First-principles data

Calculations on normal Si-Si bond near the interface between Si(001) and SiO₂ (0.2 Å into the amorphous SiO2 from interface 2, total charge 0, reaction: Si-Si + NH3 → Si-NH2 + H-Si) with r2SCAN + transition-state theory with a kT/h prefactor (remark: one path at one site in one model; the bonds that change differ from those named; not checked against measurements) yield a base-10 logarithm of the zero-point-corrected forward rate in s⁻¹ at 125 °C of -21.6, a base-10 logarithm of the zero-point-corrected forward rate in s⁻¹ at 400 °C of -7.3, a decadic logarithm of the ZPVE-corrected rate constant of the reverse reaction in s⁻¹ at 125 °C of 3.4 and a decadic logarithm of the ZPVE-corrected rate constant of the reverse reaction in s⁻¹ at 400 °C of 7.5.
With HISS + transition-state theory with a kT/h prefactor, we obtain for an O vacancy near the interface of SiO2 on the polar faces of 4H-SiC (3.5 Å into the amorphous SiO2 from interface 1, the Si face, (0001), of 4H-SiC against SiO2, total charge 0, reaction: Si-Si + H2 → Si-H + H-Si) (remark: one path at one site in one model; not checked against measurements) a base-10 logarithm of the zero-point-corrected forward rate in s⁻¹ at 125 °C of -12.7, a base-10 logarithm of the zero-point-corrected forward rate in s⁻¹ at 400 °C of -2.0, a decadic logarithm of the ZPVE-corrected rate constant of the reverse reaction in s⁻¹ at 125 °C of -28.4 and a decadic logarithm of the ZPVE-corrected rate constant of the reverse reaction in s⁻¹ at 400 °C of -11.3.
Calculations on a Si dangling bond (backed by two Si and one O) near the interface of SiO2 on Si0.75Ge0.25(001) strained to Si (0.7 Å into the Si0.75Ge0.25 from interface 2, total charge 0, reaction: Si-H + HF → Si-F + H2) with RPBE + transition-state theory with a kT/h prefactor (remark: one path at one site in one model; an end point may not be fully relaxed; not checked against measurements) yield a base-10 logarithm of the zero-point-corrected forward rate in s⁻¹ at 125 °C of -0.8 and a base-10 logarithm of the zero-point-corrected forward rate in s⁻¹ at 400 °C of 5.0.
With r2SCAN + transition-state theory with a kT/h prefactor, we obtain for a regular O atom near the interface of amorphous Al2O3 on amorphous In3GaZn2O8 (3.9 Å into the amorphous In3GaZn2O8 from interface 1, total charge +1, reaction: O-H → H on another O, sought towards the channel's middle) (remark: one path at one site in one model; may include a change elsewhere in the stack; not checked against measurements) a base-10 logarithm of the zero-point-corrected forward rate in s⁻¹ at 125 °C of 1.4 and a base-10 logarithm of the zero-point-corrected forward rate in s⁻¹ at 400 °C of 6.3.
Calculations on an O vacancy near an interface of the HfO₂/SiO₂/Si(001) stack (1.1 Å into the amorphous HfO2 from interface 2, the first interface of SiO2 with HfO2, total charge +1, reaction: H in the O vacancy → the vacancy + H on a nearby anion) with HSE06 + transition-state theory with a kT/h prefactor (remark: one path at one site in one model; not checked against measurements) yield a base-10 logarithm of the zero-point-corrected forward rate in s⁻¹ at 125 °C of -26.3 and a base-10 logarithm of the zero-point-corrected forward rate in s⁻¹ at 400 °C of -10.1.
Calculations on a Si dangling bond (backed by three Si, a model of the Pb1 centre) near the interface of Si₄O₅N₂ on (001)-oriented Si (1.0 Å into the Si from interface 2, total charge 0, reaction: Si-H + H′2 → Si-H′ + HH′) with r2SCAN + transition-state theory with a kT/h prefactor (remark: one path at one site in one model; an end point may not be fully relaxed; the same calculation in HSE06 missed its lab check) yield a base-10 logarithm of the zero-point-corrected forward rate in s⁻¹ at 125 °C of -26.7, a base-10 logarithm of the zero-point-corrected forward rate in s⁻¹ at 400 °C of -10.3, a decadic logarithm of the ZPVE-corrected rate constant of the reverse reaction in s⁻¹ at 125 °C of -26.7 and a decadic logarithm of the ZPVE-corrected rate constant of the reverse reaction in s⁻¹ at 400 °C of -10.3.
With r2SCAN+rVV10 + transition-state theory with a kT/h prefactor, we obtain for a regular Si-O bond near the interface of amorphous SiO2 on amorphous InGaZnO4 (0.4 Å into the amorphous InGaZnO4 from interface 1, total charge 0, reaction: Si-O + H2S → Si-SH + H-O) (remark: one path at one site in one model; not checked against measurements) a base-10 logarithm of the zero-point-corrected forward rate in s⁻¹ at 125 °C of -32.0, a base-10 logarithm of the zero-point-corrected forward rate in s⁻¹ at 400 °C of -13.4, a decadic logarithm of the ZPVE-corrected rate constant of the reverse reaction in s⁻¹ at 125 °C of -13.2 and a decadic logarithm of the ZPVE-corrected rate constant of the reverse reaction in s⁻¹ at 400 °C of -2.3.